According to r2SCAN+rVV10, wz-AlN with a cation-site Gd concentration of 16.7% (zero pressure, one Al40Gd8N48 SQS, single-domain state) (remark: not checked against measurements) has a piezoelectric constant e33 of 1.58 C/m², a piezoelectric constant e31 of -0.69 C/m², a piezoelectric constant e15 of -0.41 C/m² and a piezoelectric constant e31,f of a clamped film of -1.29 C/m².

According to hybrid DFT (HSE06), polar orthorhombic (Pca21) Hf0.5Zr0.5O2 with La on 6.25% of the cation sites, compensating vacancies on 1.56% of the O sites and uncompensated vacancies on 1.56% of the O sites (stress-free, one quasi-random Hf15Zr15La2O62 cell, single domain, axis 1 the long one and 3 along the polarization as counted from fluorite) (remark: not checked against measurements) has a piezoelectric constant e33 of -1.44 C/m², a piezoelectric constant e31 of -1.90 C/m², a piezoelectric constant e32 of -1.68 C/m², a piezoelectric constant e15 of -0.37 C/m² and a piezoelectric constant e24 of 0.50 C/m².

At the DFT (LDA) level, wz-Al0.67Sc0.33N with a cation-site La concentration of 16.7% ((0001) film, biaxial strain ε = +2%, one Al24Sc16La8N48 quasirandom cell, no domain walls) (remark: not checked against measurements) shows a piezoelectric constant e33 of 2.78 C/m², a piezoelectric constant e31 of -0.66 C/m², a piezoelectric constant e15 of -0.38 C/m² and a piezoelectric constant e31,f of a clamped film of -2.60 C/m².

At the DFT (r2SCAN) level, wurtzite AlN co-doped with Mg (8.33% of cation sites) and Zr (8.33% of cation sites) ((0001) film, biaxial strain ε = -2%, one Al40Mg4Zr4N48 quasirandom cell, no domain walls) (remark: not checked against measurements) shows a piezoelectric constant e33 of 1.43 C/m², a piezoelectric constant e31 of -0.75 C/m², a piezoelectric constant e15 of -0.47 C/m² and a piezoelectric constant e31,f of a clamped film of -1.23 C/m².